{"compound": "Cs2Co2O5", "space_group": "R-3m", "system": "double counting: fixed, kelvin: 600", "method": "PBEsol+DMFT at 600 K with a fixed double counting, paramagnetic", "m*/m_band (DMFT)": 2.9, "DMFT Sommerfeld coefficient per mole of formula units [mJ/(mol K²)]": 101.2, "DMFT long-time local moment along one axis in the paramagnetic state, maximum over sites [Bohr magnetons]": 1.5, "largest equal-time local moment ⟨m_z²⟩^(1/2) from dynamical mean-field theory (DMFT) [Bohr magnetons]": 2.14}